the intermediate in the aqueous cleavage of the B-O bond of BF2-OSi(OH)3 (a cluster model of borosilicate glass) by F⁻ (3 further explicit waters, etchant at 1 mol/L, associative path; at this point: adduct) was studied in B3LYP-D4/C-PCM, where its B-O distance (bond to the leaving group) equals 1.439 Å.
the second transition state in the aqueous cleavage of the B-O bond of B(OH)2-OSi(OH)3 (a cluster model of borosilicate glass) by OH⁻ (no further explicit waters, etchant at 1 mol/L, associative path; at this point: B-O breaks) was studied in B3LYP-D4/C-PCM, where its B-O distance (bond to the leaving group) equals 2.254 Å and its magnitude of the imaginary frequency equals 178 cm-1.
an intermediate of the gas-phase ligand exchange MoO2(acac)2 + BH3 → MoH(O)2(acac) + BH2OC(CH3)(CHC(CH3)(O)) (singlet, with both the old and the new bonds; acac: acetylacetonate) was studied in ωB97X-D3(BJ), where its B-O distance (bond that the reaction forms) equals 1.53 Å and its B-O Mayer bond order (bond that the reaction forms) equals 0.74.
the protonolysis reaction BBr(OH)2(g) + H2O(g) → B(OH)3(g) + HBr(g) was studied in ωB97X-D3(BJ), where its B-O distance (new bond in the first product) equals 1.37 Å, its B-O Mayer bond order (new bond in the first product) equals 1.41, its Hirshfeld charge on the B in the first product equals 0.31 e, its H-Br distance (new bond in the second product) equals 1.42 Å and its H-Br Mayer bond order (new bond in the second product) equals 0.99.